DFT results

| Formula | Symmetry | System | Functional | Result |
|---|---|---|---|---|
| Ta2BS | P63/mmc | - | PBEsol | density 12.25 g/cm3; ΔE vs. competing phases 14 meV/atom; total DOS at the Fermi energy 0.30 per eV per atom |
| Ni7PbGe12O32 | Cm | - | r²SCAN+U | calculated band-gap energy 2.02 eV |
| Cr2Mn3Si3O12 | Ia-3d | - | r²SCAN+U | density 4.43 g/cm3; ΔE vs. competing phases 14 meV/atom |
| ScCoCa3O6(11-20) slab | R-3c | non-spin-polarized | r2SCAN | surface formation energy 1.16 J/m^2 |